Compound; Case; Method; Longitudinal modulus, as AMSET was given it [GPa]
pyrite-type MgSe2; temperature: 300, carriers: holes, doping: 19; strained cells' stresses (r2SCAN+rVV10); 104